First-principles data

r²SCAN+rVV10 predicts that an inhibitor layer of diethyl disulfide (bound by Et2S2 → 2 C2H5S*) on clean (110) surface of molybdenum (1.54 nm² periodic slab model) (remark: this method missed its lab check on layers' densities and losses) has a reaction energy per additional molecule on increasing the coverage from 0 to 0.7 nm⁻² of -5.86 eV, a reaction energy per additional molecule on increasing the coverage from 0.7 to 1.3 nm⁻² of -5.68 eV, a reaction energy per additional molecule on increasing the coverage from 1.3 to 2 nm⁻² of -5.39 eV, a reaction energy per additional molecule on increasing the coverage from 2 to 2.6 nm⁻² of -4.63 eV and a reaction energy per additional molecule on increasing the coverage from 2.6 to 3.3 nm⁻² of -3.17 eV. BEEF-vdW on rev-vdW-DF2 geometries predicts that an ordered monolayer of the carboxylic acid C9H18O2 (R-COOH → RCOO* + ½ H2, R = octyl) on pristine (0001) facet of Ru (remark: not checked against measurements; a small difference, which magnifies errors) has an incremental reaction energy per added molecule (3.97 → 4.54 nm⁻², negative if exothermic) of -1.5 eV and an incremental reaction energy per added molecule (4.54 → 5.29 nm⁻², negative if exothermic) of -1.1 eV. HSE06-D3(BJ)//r²SCAN+rVV10 gives an inhibitor layer of 1,3-diisopropylimidazol-2-ylidene (bound by IiPr + H* → C9H17N2*) on methylated amorphous SiO₂ with 2.8 × 10¹⁴ Si-CH₃/cm² and 1.4 × 10¹⁴ OH/cm² (SiOCH model) (1.45 nm² periodic slab model) (remark: r2SCAN+rVV10 missed its lab check on layers' densities and losses; one more molecule would fit; one patch of a glass that a learned potential made; the slab may have a lower form) a reaction energy per additional molecule on increasing the coverage from 0 to 0.7 nm⁻² of -1.64 eV and a reaction energy per additional molecule on increasing the coverage from 0.7 to 1.4 nm⁻² of -0.93 eV. rev-vdW-DF2//r²SCAN+rVV10 gives an inhibitor layer of acetone (bound by acetone → C3H5O* + ½ H2) on clean (111) surface of copper (1.48 nm² periodic slab model) (remark: r2SCAN+rVV10 missed its lab check on layers' densities and losses; the full layer is unfavourable at 200 °C and 100 Pa) a reaction energy per additional molecule on increasing the coverage from 4 to 4.7 nm⁻² of 0.15 eV and a reaction energy per additional molecule on increasing the coverage from 4.7 to 5.4 nm⁻² of 0.94 eV.